Fe5B2S [I4/mcm] / r2SCAN / bulk modulus: 169 GPa